DFT results

| Compound | Space group | System | Theory | Result |
|---|---|---|---|---|
| trigonal Mg5CaAs4 | P-3m1, trigonal | at a temperature of 300 K | r2SCAN | lattice thermal conductivity κL in the a direction 2.3 W m⁻¹ K⁻¹; κ_lat (b axis) 2.3 W m⁻¹ K⁻¹; κ_lat (c axis) 2.1 W m⁻¹ K⁻¹ |
| tetragonal Al2MgTe4 | I-4, tetragonal | at a temperature of 300 K | r2SCAN+rVV10 | κ_lat 5.1 W m⁻¹ K⁻¹; κ_lat without phonon-isotope scattering 5.2 W m⁻¹ K⁻¹; lattice contribution to the thermal conductivity with 100 nm grains 2.9 W m⁻¹ K⁻¹; thermal diffusivity due to phonons 4.3 mm²/s; volumetric heat capacity at constant volume 1.19 MJ/(m³ K); specific-heat-weighted anharmonic phonon linewidth in percent of frequency 0.71 |
| CaTa2O3(PO4)2 | C2/c | at 600 K | r2SCAN | κ_lat 1.9 W m⁻¹ K⁻¹; κ_lat without phonon-isotope scattering 1.9 W m⁻¹ K⁻¹; lattice contribution to the thermal conductivity with 100 nm grains 1.7 W m⁻¹ K⁻¹; thermal diffusivity due to phonons 0.70 mm²/s; volumetric heat capacity at constant volume 2.76 MJ/(m³ K); specific-heat-weighted anharmonic phonon linewidth in percent of frequency 4.8 |
| monoclinic Y13Gd3O24 | C2, monoclinic | at a temperature of 600 K | r2SCAN | κ_lat 5.0 W m⁻¹ K⁻¹; κ_lat without phonon-isotope scattering 5.0 W m⁻¹ K⁻¹; lattice contribution to the thermal conductivity with 100 nm grains 3.3 W m⁻¹ K⁻¹; thermal diffusivity due to phonons 1.9 mm²/s; volumetric heat capacity at constant volume 2.60 MJ/(m³ K); specific-heat-weighted anharmonic phonon linewidth in percent of frequency 3.1 |